Calculated properties

Within r2SCAN, BaIr2O6 [P6_3/mcm] is found to have a max. atomic moment of 0.40 μB, a magnetisation μ_0M of 0.00 T and an energy by which FM order is favored over the best competing order of -12 meV per magnetic atom. Li4Cu2SbP [Pmn21] was studied in r2SCAN, where its volume equals 19.1 Å^3/atom.